Simulation summary

When AuAgIn in F-43m is calculated with DFT (PBEsol) (remark: without LO-TO splitting), the highest Γ-point phonon frequency is 143 cm^-1.
When Zn$_{2}$CdSeTe$_{2}$ in #156 is calculated with Stillinger-Weber (force field) (remark: without LO-TO splitting), the highest Γ-point phonon frequency is 301 cm^-1.
We ran DFT (PBE) on MnNiAlSi in F-43m (remark: without LO-TO splitting) and found that its highest Γ-point phonon frequency is 348 cm^-1.
When AgMg in #166 is calculated with EAM (force field) (remark: doubtful: it relaxed to a cell whose proportions differ from the given one's by over 8%; without LO-TO splitting), the highest Γ-point phonon frequency is 243 cm^-1.
We ran DFT (PBE) on NiPd in #59 (remark: without LO-TO splitting) and found that its highest Γ-point phonon frequency is 230 cm^-1.
We ran MACE-MPA-0 (machine-learned potential) on ordered GaP$_{0.6}$As$_{0.4}$ in #160 (remark: without LO-TO splitting) and found that its highest Γ-point phonon frequency is 357 cm^-1.
When Ga$_{2}$In$_{3}$P$_{2}$As$_{3}$ in #160 is calculated with DFT (PBEsol) (remark: without LO-TO splitting), the highest Γ-point phonon frequency is 349 cm^-1.
We ran MACE-MPA-0 (machine-learned potential) on NiHfSi$_{2}$ in #31 (remark: without LO-TO splitting) and found that its highest Γ-point phonon frequency is 363 cm^-1.
When ordered In$_{0.4}$Ga$_{0.6}$P in #44 is calculated with DFT (PBE) (remark: without LO-TO splitting), the highest Γ-point phonon frequency is 354 cm^-1.
We ran DFT (PBE) on Y2ScNbO7 in Cm (remark: without LO-TO splitting) and found that its highest Γ-point phonon frequency is 852 cm^-1.
We ran DFT (PBEsol) on FeMnV$_{2}$ in #123 (remark: without LO-TO splitting) and found that its highest Γ-point phonon frequency is 344 cm^-1.
We ran PET-OMat-S (machine-learned potential) on MoFeAs$_{2}$ in #31 (remark: without LO-TO splitting) and found that its highest Γ-point phonon frequency is 294 cm^-1.
When LaPd2Zn in P63/mmc is calculated with DFT (PBEsol) (remark: without LO-TO splitting), the highest Γ-point phonon frequency is 193 cm^-1.
When Na2ZnGeO4 in C2/m is calculated with SevenNet-l3i5 (machine-learned potential) (remark: without LO-TO splitting), the highest Γ-point phonon frequency is 570 cm^-1.
We ran MACE-MPA-0+D3(BJ) (machine-learned potential) on BiSbSTe$_{2}$ in #12 (remark: without LO-TO splitting) and found that its highest Γ-point phonon frequency is 231 cm^-1.
We ran PET-OMat-S (machine-learned potential) on ordered NiGe$_{0.5}$Si$_{0.5}$ in #26 (remark: without LO-TO splitting) and found that its highest Γ-point phonon frequency is 362 cm^-1.